First-principles data

| Formula | System | Theory | Remark | Adsorption energy penalty vs. the clean surface (positive = weaker binding) [eV] |
|---|---|---|---|---|
| N₂H₄* on Ru(0001) at an acac precoverage of 1.9 nm⁻² | 1.59 nm² cell, acac: acetylacetonate | optB88-vdW//rev-vdW-DF2 | the same calculation in rev-vdW-DF2 missed its lab check on clean surfaces; the clean surface's cell may differ in width | -0.64 |
| MoF₆ on B-precovered Mo(110) (23.2 B/nm²) | periodic surface cell of 1.12 square nanometres | rev-vdW-DF2 | this method missed its lab check on clean surfaces; it binds differently on the clean surface | 2.20 |